Computed values

According to PBEsol, Rh8Ir (I4/mmm) (at 4 GPa) has a DOS within ~0.2 eV of E_F of 1.164 states/eV per atom.